1. molybdenum technetium oxide (Mo2TcO8) (C2/m): r2SCAN+U crystal density 4.37 g/cm3